DFT results

According to revTPSS, ordered WGe<sub>0.5</sub>Sn<sub>1.5</sub> (#8) (+4.5% shear strain between [010] and [001]) has an electronic density of states near the Fermi level (within about 0.2 eV) of 0.275 states/eV per atom.